Computed values

compound & symmetry & case & method & remark & result \\
\hline
Ta₄SiC₂Sb & P6̄m2 & - & r2SCAN & - & D(E) averaged from about 0.2 eV below to about 0.2 eV above EF 0.392 states/eV per atom \\
Sc₄Ga₂N & I4/mmm & - & LDA & - & D(E) averaged from about 0.2 eV below to about 0.2 eV above EF 0.579 states/eV per atom \\
VIr₅ & P4/mmm & - & r2SCAN & - & D(E) averaged from about 0.2 eV below to about 0.2 eV above EF 0.833 states/eV per atom \\
B₄P₂NSb & P4̄m2 & - & r2SCAN & - & D(E) averaged from about 0.2 eV below to about 0.2 eV above EF 0.042 states/eV per atom \\
TaMo₂S₅Se & P3m1 & - & PBEsol & - & D(E) averaged from about 0.2 eV below to about 0.2 eV above EF 0.283 states/eV per atom \\
Nb₃V₂Cr & Cmmm & ε_biax = +2.4% in the (001) plane & r2SCAN & - & D(E) averaged from about 0.2 eV below to about 0.2 eV above EF 1.382 states/eV per atom; ΔE vs. the undeformed cell 12.53 meV atom⁻¹; average in-plane stress (tensile positive) 5.328 GPa \\
B2 cobalt monosilicide & - & - & r2SCAN & - & D(E) averaged from about 0.2 eV below to about 0.2 eV above EF 0.498 states/eV per atom; average vF 2.776 10⁵ m/s; degree of spin polarisation around EF -65.43 %; largest atomic spin magnetic moment 0.964 μ_B \\
NiAs-type titanium monoselenide & - & ε_biax = -1% in the (112̄0) plane & r2SCAN+rVV10 & - & D(E) averaged from about 0.2 eV below to about 0.2 eV above EF 0.602 states/eV per atom; average vF 2.428 10⁵ m/s; ΔE vs. the undeformed cell 2.360 meV atom⁻¹; average in-plane stress (tensile positive) -2.158 GPa \\
TaTi₃C₂ & Pm & - & PBEsol & - & D(E) averaged from about 0.2 eV below to about 0.2 eV above EF 0.685 states/eV per atom; shear modulus (VRH average) 55.74 GPa; Young's modulus E in the Hill approximation 151.0 GPa; orientationally averaged unscreened plasma frequency 4.059 eV; orientation-averaged ρλ product 11.02 10⁻¹⁶ Ω m²; ν (Hill average) 0.354 \\
Pt₂Al₃ & I4/mmm & - & PBEsol & - & D(E) averaged from about 0.2 eV below to about 0.2 eV above EF 0.245 states/eV per atom; orientationally averaged unscreened plasma frequency 6.393 eV; Drude plasma frequency for light polarized in the basal plane 7.507 eV; ωp ∥ c 3.145 eV; orientation-averaged ρλ product 12.73 10⁻¹⁶ Ω m²; ρ0λ within the basal plane 9.195 10⁻¹⁶ Ω m² \\
MnCoTe & F-43m & -3% uniaxial strain along [111] & TPSS & - & D(E) averaged from about 0.2 eV below to about 0.2 eV above EF 0.423 states/eV per atom; average vF 4.603 10⁵ m/s; degree of spin polarisation around EF 99.83 %; largest atomic spin magnetic moment 3.563 μ_B \\
Hf₂ZrRuN₄ & P4mm & - & r2SCAN & - & D(E) averaged from about 0.2 eV below to about 0.2 eV above EF 0.347 states/eV per atom \\
CoNiCuAl₃ & Amm2 & - & HSE06 & - & D(E) averaged from about 0.2 eV below to about 0.2 eV above EF 0.319 states/eV per atom \\
NbPt₃ & P4/mmm & cell parameters taken from MoPt₃ & HSE06 & - & D(E) averaged from about 0.2 eV below to about 0.2 eV above EF 0.511 states/eV per atom; average vF 8.225 10⁵ m/s \\
Y2Co4AlGa3 & Amm2 & - & optB86b-vdW & - & D(E) averaged from about 0.2 eV below to about 0.2 eV above EF 0.624 states/eV per atom \\
YRu₂GeSi & I4mm & - & rMS-RPBEl & doubtful: the average over energy may be far from the value at the Fermi level itself, and can even change the other way & D(E) averaged from about 0.2 eV below to about 0.2 eV above EF 0.505 states/eV per atom \\
BaPtBiO6 & P312 & +1% uniaxial strain along [11-20], other dimensions held & PBEsol & - & D(E) averaged from about 0.2 eV below to about 0.2 eV above EF 0.829 states/eV per atom; ΔE vs. the undeformed cell 0.805 meV atom⁻¹; stress along the uniaxial loading direction (positive for tension) 1.579 GPa \\
TiIrSi & P6̄2m & - & LDA & - & D(E) averaged from about 0.2 eV below to about 0.2 eV above EF 0.683 states/eV per atom \\
V (vanadium) & Pm3̄n & - & PBEsol & - & D(E) averaged from about 0.2 eV below to about 0.2 eV above EF 1.310 states/eV per atom \\
Sc₂AlTl & Fm3̄m & - & PBEsol & - & D(E) averaged from about 0.2 eV below to about 0.2 eV above EF 0.628 states/eV per atom; average vF 2.956 10⁵ m/s \\
Ti₂WNi & P4/mmm & - & PBEsol & - & D(E) averaged from about 0.2 eV below to about 0.2 eV above EF 0.918 states/eV per atom; average vF 3.281 10⁵ m/s; shear modulus (VRH average) 61.59 GPa; Young's modulus E in the Hill approximation 166.3 GPa; C11 259.3 GPa; C12 179.6 GPa \\
La2TiNbGe2 & P-4m2 & - & r2SCAN & - & D(E) averaged from about 0.2 eV below to about 0.2 eV above EF 0.804 states/eV per atom \\
MgCu₂SnSe₄ & P4̄2m & - & PBEsol & - & D(E) averaged from about 0.2 eV below to about 0.2 eV above EF 0.135 states/eV per atom; shear modulus (VRH average) 20.27 GPa; Young's modulus E in the Hill approximation 54.73 GPa; C11 77.37 GPa; C12 53.35 GPa; C13 51.99 GPa \\
BaPt₃ & R3̄m & - & vdW-DF-cx & - & D(E) averaged from about 0.2 eV below to about 0.2 eV above EF 0.543 states/eV per atom \\
Gd₂BiO₂ & I4/mmm & ε_[001] = -0.5%, uniaxial & PBEsol+SOC & - & D(E) averaged from about 0.2 eV below to about 0.2 eV above EF 0.153 states/eV per atom; largest atomic spin magnetic moment 6.724 μ_B; magnitude of the largest atomic orbital magnetic moment 0.032 μ_B \\
Mg₂Cd & C2/c & cell parameters taken from Mg₂Rh & LDA & - & D(E) averaged from about 0.2 eV below to about 0.2 eV above EF 0.295 states/eV per atom \\
NbPd3 & P63/mmc & - & HSE06 & - & D(E) averaged from about 0.2 eV below to about 0.2 eV above EF 0.420 states/eV per atom \\
ordered Zn₀.₇₅Cd₀.₂₅S₀.₂₅Se₀.₇₅ & R3m & - & PBEsol & doubtful & D(E) averaged from about 0.2 eV below to about 0.2 eV above EF 0.310 states/eV per atom \\
GeSi2C2Sn & P3m1 & +5.4% shear strain between [1-100] and [11-20] & HSE12s & - & D(E) averaged from about 0.2 eV below to about 0.2 eV above EF 0.098 states/eV per atom \\
B2 TiCo & Pm3̄m & ε_biax = +2% in the (110) plane & LDA & - & D(E) averaged from about 0.2 eV below to about 0.2 eV above EF 1.339 states/eV per atom; average vF 3.168 10⁵ m/s; largest atomic spin magnetic moment 0.001 μ_B \\
WTaGe₂Si₂ & Cm & - & WC & - & D(E) averaged from about 0.2 eV below to about 0.2 eV above EF 0.247 states/eV per atom \\
MgCuO₂ & Cmme & ε_[010] = +3%, uniaxial & rev-vdW-DF2 & - & D(E) averaged from about 0.2 eV below to about 0.2 eV above EF 0.257 states/eV per atom \\